Calculated properties

TaO(OH)3(H2O)2(aq) + H⁺ + HSO4⁻ = Ta(SO4)(OH)3(H2O)2(aq) + H2O, ligand, in any protonation state: sulfate by r²SCAN-D4/SMD//B3LYP-D4 with no outer waters and a literature proton hydration energy (remark: not checked against measurements, and ωB97M-V/SMD's mean absolute error on binding constants is 8.1 log units) => log Keq at 25 °C 7.8
non-crystalline Ga-Zn oxide of metal composition Ga:Zn = 1:1, Zn atom (neighbours O at 1.91, 1.94 and 2.03 Å; H at 1.64 Å; nearest metal Zn at 2.99 Å; 1.64 Å from the defect) at an O vacancy holding one H (charge -1; as H on metal; the missing O was bonded to 2 Ga and 2 Zn; nearest metals Ga at 1.3 Å, Zn at 1.8 Å, Zn at 2.1 Å, Zn at 3.2 Å and Zn at 3.4 Å) by HSE06 on r²SCAN geometries (remark: such values missed their lab check; a learned potential made the glass; metals trap two of the electrons, and in HSE06 such forms are almost never as stable as charge +1) => C_Q (e²qQ/h) of ⁶⁷Zn 16.9 MHz, asymmetry ηQ of the quadrupole coupling tensor 0.83
the reactant complex of the gas-phase protolysis Cu(acac)2 + HCl → Cu(acac)Cl + Hacac, doublet; Hacac: acetylacetone (enol), acac: acetylacetonate by PW6B95-D3(BJ)//ωB97X-D3(BJ) (remark: not checked against measurements) => ΔH(298 K) relative to separated reactants -31.8 kJ mol⁻¹
Si(111), with one H on each top Si atom, etch step (*Si)GeCl3 + H2O(g) → *SiH + GeCl3(OH)(g) (H2O breaking the last Ge-Si back bond), 1.15 nm² cell by rev-vdW-DF2//r²SCAN+rVV10 (remark: r2SCAN+rVV10 missed its lab check on barriers) => energy barrier from the adsorbed reactants to the transition state 2.31 eV, transition state energy ETS referenced to the free reactants 2.08 eV, reverse barrier from the adsorbed products 1.76 eV